r2SCAN+rVV10 gives MoCuTeO₆ [P2₁2₁2] a per-axis rms displacement of Cu atoms from equilibrium at 298 K of 0.084 Å, a per-axis rms displacement of Mo atoms from equilibrium at 298 K of 0.085 Å, a per-axis rms displacement of Te atoms from equilibrium at 298 K of 0.076 Å and a per-axis rms displacement of O atoms from equilibrium at 298 K of 0.105 Å. r2SCAN+rVV10 gives Cd₂HgSeS₂ [Cmc2₁] a per-axis rms displacement of Hg atoms from equilibrium at 298 K of 0.186 Å, a per-axis rms displacement of Cd atoms from equilibrium at 298 K of 0.146 Å, a per-axis rms displacement of Se atoms from equilibrium at 298 K of 0.140 Å and a per-axis rms displacement of S atoms from equilibrium at 298 K of 0.129 Å. r2SCAN+U gives cobalt(III) phosphate [Pna2₁] a per-axis rms displacement of Co atoms from equilibrium at 298 K of 0.125 Å, a per-axis rms displacement of P atoms from equilibrium at 298 K of 0.120 Å and a per-axis rms displacement of O atoms from equilibrium at 298 K of 0.150 Å. r²SCAN gives Hg₃S₂F₂ [I2₁3] a per-axis rms displacement of Hg atoms from equilibrium at 298 K of 0.169 Å, a per-axis rms displacement of S atoms from equilibrium at 298 K of 0.132 Å and a per-axis rms displacement of F atoms from equilibrium at 298 K of 0.185 Å. r²SCAN gives Ru₄TiBa₁₀O₂₀ [Fmm2] a per-axis rms displacement of Ba atoms from equilibrium at 298 K of 0.078 Å, a per-axis rms displacement of Ti atoms from equilibrium at 298 K of 0.070 Å, a per-axis rms displacement of Ru atoms from equilibrium at 298 K of 0.056 Å and a per-axis rms displacement of O atoms from equilibrium at 298 K of 0.088 Å. r2SCAN+rVV10 predicts that In₂Mg₃S₆ [R3] has a per-axis rms displacement of Mg atoms from equilibrium at 298 K of 0.122 Å, a per-axis rms displacement of In atoms from equilibrium at 298 K of 0.117 Å and a per-axis rms displacement of S atoms from equilibrium at 298 K of 0.119 Å. r2SCAN+rVV10 predicts that ZnInAlTeSe3 [P1] has a per-axis rms displacement of Zn atoms from equilibrium at 298 K of 0.122 Å, a per-axis rms displacement of In atoms from equilibrium at 298 K of 0.114 Å, a per-axis rms displacement of Al atoms from equilibrium at 298 K of 0.106 Å, a per-axis rms displacement of Te atoms from equilibrium at 298 K of 0.106 Å and a per-axis rms displacement of Se atoms from equilibrium at 298 K of 0.108 Å. r²SCAN gives Eu(CH₃ON)₂(HCO₂)₃ [C2] a per-axis rms displacement of N atoms from equilibrium at 298 K of 0.185 Å, a per-axis rms displacement of H atoms from equilibrium at 298 K of 0.275 Å, a per-axis rms displacement of Eu atoms from equilibrium at 298 K of 0.099 Å, a per-axis rms displacement of C atoms from equilibrium at 298 K of 0.154 Å and a per-axis rms displacement of O atoms from equilibrium at 298 K of 0.155 Å. r²SCAN gives IrBiO₄ [C2/c] a per-axis rms displacement of Bi atoms from equilibrium at 298 K of 0.081 Å, a per-axis rms displacement of Ir atoms from equilibrium at 298 K of 0.053 Å and a per-axis rms displacement of O atoms from equilibrium at 298 K of 0.083 Å. r2SCAN+rVV10 predicts that In₂BaSe₄ [I422] has a per-axis rms displacement of Ba atoms from equilibrium at 298 K of 0.123 Å, a per-axis rms displacement of In atoms from equilibrium at 298 K of 0.122 Å and a per-axis rms displacement of Se atoms from equilibrium at 298 K of 0.122 Å. r²SCAN predicts that SrGeWO₆ [P312] has a per-axis rms displacement of Sr atoms from equilibrium at 298 K of 0.099 Å, a per-axis rms displacement of Ge atoms from equilibrium at 298 K of 0.076 Å, a per-axis rms displacement of W atoms from equilibrium at 298 K of 0.081 Å and a per-axis rms displacement of O atoms from equilibrium at 298 K of 0.091 Å. r2SCAN+rVV10 predicts that ZnCd₄Se₅ [R3m] has a per-axis rms displacement of Cd atoms from equilibrium at 298 K of 0.154 Å, a per-axis rms displacement of Zn atoms from equilibrium at 298 K of 0.132 Å and a per-axis rms displacement of Se atoms from equilibrium at 298 K of 0.132 Å. r2SCAN+rVV10 predicts that Cd₄MgTe₅ [R3m] has a per-axis rms displacement of Mg atoms from equilibrium at 298 K of 0.149 Å, a per-axis rms displacement of Cd atoms from equilibrium at 298 K of 0.163 Å and a per-axis rms displacement of Te atoms from equilibrium at 298 K of 0.141 Å. r2SCAN+rVV10 gives Mg₂TeSe [Cm] a per-axis rms displacement of Mg atoms from equilibrium at 298 K of 0.134 Å, a per-axis rms displacement of Te atoms from equilibrium at 298 K of 0.127 Å and a per-axis rms displacement of Se atoms from equilibrium at 298 K of 0.121 Å. r2SCAN+rVV10 gives Hg₃K₂Ge₂S₈ [C2] a per-axis rms displacement of K atoms from equilibrium at 298 K of 0.157 Å, a per-axis rms displacement of Hg atoms from equilibrium at 298 K of 0.153 Å, a per-axis rms displacement of Ge atoms from equilibrium at 298 K of 0.112 Å and a per-axis rms displacement of S atoms from equilibrium at 298 K of 0.132 Å. r²SCAN predicts that In₂CuSeS₃ [P1] has a per-axis rms displacement of Cu atoms from equilibrium at 298 K of 0.134 Å, a per-axis rms displacement of In atoms from equilibrium at 298 K of 0.127 Å, a per-axis rms displacement of Se atoms from equilibrium at 298 K of 0.125 Å and a per-axis rms displacement of S atoms from equilibrium at 298 K of 0.127 Å.